First-principles data

InB2AlP4 in Amm2
functional: PW91
directional harmonic mean hole mass ⟨1/mh*⟩⁻¹: 0.291 m_0

SrCdSbF in P4/nmm
functional: GLLB-SC
directional harmonic mean hole mass ⟨1/mh*⟩⁻¹: 0.424 m_0

ordered Na0.5Li0.5TaO3 in R3
functional: LDA
remark: doubtful
directional harmonic mean hole mass ⟨1/mh*⟩⁻¹: 2.078 m_0

ordered W0.5Mo0.5STe in Cm
functional: r²SCAN+D3(BJ)
directional harmonic mean hole mass ⟨1/mh*⟩⁻¹: 1.338 m_0

Ga3Se2S in Cm, freestanding sheet, thickness of 2 layers
functional: LDA
remark: doubtful
directional harmonic mean hole mass ⟨1/mh*⟩⁻¹: 2.069 m_0

SnGe2Te2Se in P1
functional: GGA-PBEsol
remark: doubtful: the gap is so narrow that the bands may be inverted
directional harmonic mean hole mass ⟨1/mh*⟩⁻¹: 0.084 m_0

ordered SrSe0.25S0.75 in Pm-3m
functional: r²SCAN
directional harmonic mean hole mass ⟨1/mh*⟩⁻¹: 0.527 m_0
mixing enthalpy with respect to Fm-3m SrSe and Fm-3m SrS: 10.95 meV atom⁻¹

ScInAl2O6 in R3
functional: GGA-PBEsol
remark: doubtful
directional harmonic mean hole mass ⟨1/mh*⟩⁻¹: 1.609 m_0

ordered Na0.125Li0.875F in Fm-3m
functional: GGA-PBE
remark: doubtful
directional harmonic mean hole mass ⟨1/mh*⟩⁻¹: 2.510 m_0

PbF4 in I4/mmm, freestanding sheet, 1 layer thick
functional: r²SCAN+D3(BJ)
remark: doubtful
directional harmonic mean hole mass ⟨1/mh*⟩⁻¹: 4.304 m_0

ScGaO3 in C2/m
functional: LDA
remark: doubtful
directional harmonic mean hole mass ⟨1/mh*⟩⁻¹: 1.369 m_0

AuAlC2N4 in C2/m
functional: GGA-PBE
remark: doubtful
directional harmonic mean hole mass ⟨1/mh*⟩⁻¹: 0.886 m_0

SiS2 in P2_1/c, freestanding sheet, 1 layer thick
functional: PBE+D3
directional harmonic mean hole mass ⟨1/mh*⟩⁻¹: 1.461 m_0

GaTe in R3m, freestanding sheet, thickness of 2 layers
functional: PBE+D3(BJ)
directional harmonic mean hole mass ⟨1/mh*⟩⁻¹: 1.133 m_0

InOCl in Pmmn, freestanding sheet, 1 layer thick
functional: PBE+D3
remark: doubtful
directional harmonic mean hole mass ⟨1/mh*⟩⁻¹: 1.318 m_0

ordered Cd0.6Hg0.2Zn0.2Te in P1
functional: optB88-vdW
directional harmonic mean hole mass ⟨1/mh*⟩⁻¹: 0.103 m_0